Simulation summary

Crystal & Space group & Theory & Remark & ΔHf [eV per atom] \\
\hline
As₂HfMn₄ & No. 136 & mBEEF & doubtful: it includes the strain energy of another functional's geometry & -0.18 \\
Fe₄H₄Ti₃Zr & No. 42 & SOGGA11 & - & -0.30 \\
Co₃Cu₃Ni & No. 44 & PBEsol & - & 0.05 \\
AlAu₂Ca & No. 166 & PBEsol+D3(BJ) & doubtful: it includes the strain energy of another functional's geometry & -0.58 \\
HgMg₂Te₃ & No. 9 & r2SCAN & - & -0.76 \\
MgSc₅SnZr & No. 38 & PBEsol & - & -0.22 \\
FeSSe & No. 14 & PET-OMat-S (machine-learned potential) & - & -0.43 \\
Pt₃Rh₂V₃ & No. 6 & MACE-MPA-0 (machine-learned potential) & - & -0.47 \\
CCo₄Fe₂Ge₂ & No. 139 & PBEsol & - & -0.16 \\
ordered MoSe₀.₅Te₁.₅ & No. 6 & r2SCAN+D3(BJ) & - & -0.38 \\
SnTa₂W & No. 40 & HSE06 & doubtful: it includes the strain energy of another functional's geometry & -0.05 \\
ordered InSe₀.₈₇₅S₀.₁₂₅ & No. 160 & r2SCAN+D3(BJ) & - & -0.67 \\